[VO2(C4H4O6)(H2O)]- (solvent: water) (distorted trigonal bipyramidal, singlet, ligand bound by 1 alcohol O and 1 carboxyl O, protonated at alcohol O and carboxyl O; ligand, in any protonation state: L-tartrate) was studied in ωB97M-V/SMD//B3LYP-D4 with no outer waters, where its intrinsic atomic orbital (IAO) charge of the V atom equals 1.42 e, its intrinsic atomic orbital charge on the L-tartrate ligand equals -1.24 e, its IAO-derived charge of the aquo ligand equals 0.18 e, its average IAO charge per oxo ligand equals -0.68 e and its max q_IAO(H) equals 0.443 e.
the water-solvated [VF2(H2O)4] complex (octahedrally coordinated, quartet spin state) was studied in ωB97M-V/SMD//B3LYP-D4 with no outer waters, where its intrinsic atomic orbital (IAO) charge of the V atom equals 1.15 e, its ⟨q_IAO⟩ of the F ligands equals -0.80 e, its average IAO charge per water ligand equals 0.11 e, its max q_IAO(H) equals 0.428 e and its electron spin population at the vanadium centre equals 2.91.
[VO(C2HO4)(OH)(H2O)2]⁺ in aqueous solution (distorted octahedral, singlet, ligand bound by 2 carboxyl O, protonated at carboxyl O; ligand, in any protonation state: oxalate) was studied in ωB97M-V/SMD//B3LYP-D4 with no outer waters, where its intrinsic atomic orbital (IAO) charge of the V atom equals 1.50 e, its intrinsic atomic orbital charge on the oxalate ligand equals -0.37 e, its intrinsic atomic orbital (IAO) charge of the hydroxo ligand equals -0.19 e, its average IAO charge per water ligand equals 0.19 e, its O(oxo) IAO charge equals -0.32 e and its max q_IAO(H) equals 0.462 e.
the [VO2F2(OH)]²⁻ dianion in the aqueous phase (trigonal bipyramid, spin singlet) was studied in ωB97M-V/SMD//B3LYP-D4 with no outer waters, where its intrinsic atomic orbital (IAO) charge of the V atom equals 1.49 e, its ⟨q_IAO⟩ of the F ligands equals -0.68 e, its average IAO charge per oxo ligand equals -0.76 e, its intrinsic atomic orbital (IAO) charge of the hydroxo ligand equals -0.60 e and its max q_IAO(H) equals 0.373 e.
[VOF2(HF)(H2O)2]⁺ in aqueous solution (distorted octahedron, spin multiplicity 1) was studied in ωB97M-V/SMD//B3LYP-D4 with no outer waters, where its intrinsic atomic orbital (IAO) charge of the V atom equals 1.61 e, its ⟨q_IAO⟩ of the F ligands equals -0.44 e, its Σq_IAO over the HF ligand equals 0.05 e, its average IAO charge per water ligand equals 0.25 e, its O(oxo) IAO charge equals -0.28 e and its max q_IAO(H) equals 0.521 e.
[VO(O2)(H2O)4]⁺ in aqueous solution (distorted pentagonal bipyramidal, singlet, ligand bound by 2 O; ligand, in any protonation state: peroxide) was studied in ωB97M-V/SMD//B3LYP-D4 with no outer waters, where its intrinsic atomic orbital (IAO) charge of the V atom equals 1.41 e, its Σq_IAO over the O2 ligand equals -0.72 e, its average IAO charge per water ligand equals 0.18 e, its O(oxo) IAO charge equals -0.43 e and its max q_IAO(H) equals 0.448 e.
Within ωB97M-V/SMD//B3LYP-D4 with no outer waters, [VOCl(H2O)4]⁺ in aqueous solution (spin doublet, distorted octahedral coordination) is found to have an intrinsic atomic orbital (IAO) charge of the V atom of 1.36 e, an IAO charge on the Cl ligand of -0.58 e, an average IAO charge per water ligand of 0.17 e, an O(oxo) IAO charge of -0.47 e, a max q_IAO(H) of 0.448 e and an electron spin population at the vanadium centre of 1.14.
Within ωB97M-V/SMD//B3LYP-D4 with no outer waters, [VOF2(H2O)3]⁺ in aqueous solution (distorted octahedron, spin multiplicity 1) is found to have an intrinsic atomic orbital (IAO) charge of the V atom of 1.60 e, a ⟨q_IAO⟩ of the F ligands of -0.45 e, an average IAO charge per water ligand of 0.20 e, an O(oxo) IAO charge of -0.30 e and a max q_IAO(H) of 0.457 e.
aqueous [VF3(H2O)3]⁺ (octahedral, doublet) was studied in ωB97M-V/SMD//B3LYP-D4 with no outer waters, where its intrinsic atomic orbital (IAO) charge of the V atom equals 1.71 e, its ⟨q_IAO⟩ of the F ligands equals -0.47 e, its average IAO charge per water ligand equals 0.23 e, its max q_IAO(H) equals 0.459 e and its electron spin population at the vanadium centre equals 0.99.
Within ωB97M-V/SMD//B3LYP-D4 with no outer waters, [VOCl(OH)2(H2O)]- (solvent: water) (trigonal bipyramidal, doublet) is found to have an intrinsic atomic orbital (IAO) charge of the V atom of 1.35 e, an IAO charge on the Cl ligand of -0.65 e, an O(oxo) IAO charge of -0.70 e, a mean IAO charge of the hydroxo ligands of -0.58 e, an IAO-derived charge of the aquo ligand of 0.15 e and a max q_IAO(H) of 0.433 e.
the water-solvated [VF4(H2O)2] complex (spin-1/2 octahedral complex) was studied in ωB97M-V/SMD//B3LYP-D4 with no outer waters, where its intrinsic atomic orbital (IAO) charge of the V atom equals 1.71 e, its ⟨q_IAO⟩ of the F ligands equals -0.51 e, its average IAO charge per water ligand equals 0.16 e, its max q_IAO(H) equals 0.441 e and its electron spin population at the vanadium centre equals 0.96.
the water-solvated [VF5(H2O)] complex (oct., spin mult. 1) was studied in ωB97M-V/SMD//B3LYP-D4 with no outer waters, where its intrinsic atomic orbital (IAO) charge of the V atom equals 1.79 e, its ⟨q_IAO⟩ of the F ligands equals -0.40 e, its IAO-derived charge of the aquo ligand equals 0.21 e and its max q_IAO(H) equals 0.450 e.